- α-cristobalite SiO2(101) with a single-silanol density of 4.9 nm⁻², band of the C-C stretch of CH bonded to two C and Ru (the lower in wavenumber of 2 such; one mode per cell) at the reacting site after the step O-H* + RuCpEt(CO)2 → O-Ru(C5H5)(CO)2* + C2H6, cell covering 1.6 square nanometres: rev-vdW-DF2 (remark: such values missed their lab check in r2SCAN+rVV10; the product may have lower forms) ν̃_harm 1105 cm-1
- wurtzite AlN with 25% Ca and 25% Sn on the cation sublattice, stress-free, Al24Ca12Sn12N48 SQS supercell, one configuration: HSE06 on r²SCAN+rVV10 geometries (remark: this method missed its lab check) theoretical bandgap (counting any defect levels) 1.47 eV
- amorphous In-Ga-Zn-O (In:Ga:Zn = 1:2:1), In atom (bonded to 5 O at 2.07 to 2.19 Å), defect-free quenched configuration #7: HSE06 on r²SCAN geometries (remark: such values missed their lab check, which had only other elements; a learned potential made the glass; the sign means little, as η is near 1) nuclear quadrupole interaction constant C_Q(¹¹⁵In) -277 MHz
- α-quartz germanium(IV) oxide, diffusion of interstitial Hf, path: the lowest for long-range travel along one line, charge +4: HSE06 hybrid DFT (remark: a rival form or path lies close; not checked against measurements) migration volume (positive if pressure raises the barrier) 10.4 Å3, biaxial strain sensitivity of the activation energy for migration, (001) plane, tension positive -86 meV/%, minimum strain derivative of the migration barrier over orientations, uniaxial stress along [100] (tensile strain positive) -54 meV/%, maximum strain derivative of the migration barrier over orientations, uniaxial stress along [100] (tensile strain positive) -3 meV/%
- gas-phase adduct of Nb(CH3)3Cl2 with CH3OH preceding protonolysis to Nb(CH3O)(CH3)2Cl2 and CH4, spin singlet: r²SCAN-D4//ωB97X-D3(BJ) (remark: not checked against measurements) 298 K enthalpy referenced to the isolated reactants -24.9 kJ mol⁻¹
- reaction SiH3CH3* → CH3* + SiH3* on Si-terminated CoSi2(111) precovered with 3.4 acac per nm², 1.49 nm² cell, acac: acetylacetonate: rev-vdW-DF2 (remark: this method missed its lab check on clean surfaces' barriers; the surface itself rearranges; the layer has a lower arrangement that the search missed; the layer rearranges into a higher form than its reference, and a lower one may exist; the barrier may be too low, as DFT didn't follow the whole path) Ea from the adsorbed reactant 1.69 eV
- cubic ordered Mg0.25Zn0.75Se (space group P-43m, cubic), Mg-site Ru, atomically ordered alloy: r²SCAN with HSE06 band edges (remark: less sure for a partly filled d or f shell; the host's gap may be too narrow) ε(+1/+2) − Ev 0.76 eV, Ec − ε(+1/+2) 1.88 eV, ε(0/+1) − Ev 1.20 eV, Ec − ε(0/+1) 1.44 eV, ε(-1/0) − Ev 2.00 eV, Ec − ε(-1/0) 0.64 eV
- corundum (aluminum(III) oxide), Al-site Zn neighboring Al-site La, charge 0, spin 1/2, about C1 symmetry, nucleus: O with 3 Al at 1.85 to 1.97 Å, with the most spin: PBEsol on HSE06 geometries ¹⁷O A_iso -39.7 MHz, anisotropic ¹⁷O hyperfine coupling constant b (A∥ = a + 2b) -70.8 MHz, ¹⁷O NQCC -5.81 MHz, Voronoi spin population of the atom 0.441 electrons